Nb on one Ti site 0.2 Å below the TiN(100) surface
functional: rev-vdW-DF2
remark: this method missed its lab check on pure metals; reference state: run without spin, though it may be magnetic
segregation energy relative to the equivalent site 4.2 Å below the surface (negative if this site is favored): -0.19 eV

diffusion of the interstitial C along the coincidence interface of Si-terminated CoSi2(111) with β-Si3N4(0001), matched at 4:1 surface cells, rotated by 0°, Si3N4 strained by -1.2% and -1.2%
functional: DFT (PBEsol)
remark: the same calculation in r2SCAN missed its lab check; an idealized interface; the defect's lowest form includes an antisite, and might come apart; some host atoms leave their sites in the lowest form; depends on the coverage, as the cell is narrow
minimum migration barrier over directions, relative to the bulk value: -0.08 eV
migration barrier in the easiest direction minus the bulk's, plus the segregation energy: -0.72 eV

rhombohedral LaAlO3 (R-3c), interstitial H, charge -1, Ci symmetry
functional: r2SCAN meta-GGA
mean bond length d_H–La from the defect H to its 2 nearest La atoms (80-atom host supercell, 1×1×1 k-mesh): 1.932 Å
total spin magnetic moment: 0 Bohr magnetons

Si(100)(2×1) with two Cl atoms per dimer (one on each Si), etch step (*Si)2(*SiCl)SiCl + Cl(g) → Si-Cl-Si, with the radical bridging the two atoms whose bond has parted (Cl• breaking the Si-Si dimer bond; doped with As; As in place of a subsurface Si, two bonds from the site), 1.18 nm² cell
functional: r²SCAN+rVV10
remark: not checked against measurements; a state is metallic, and so sensitive to the k-mesh; for very heavy doping, and the dopant's effect is uncertain by about 0.1 eV; without the halogen atom's spin-orbit coupling
product energy relative to the separated reactants: -1.36 eV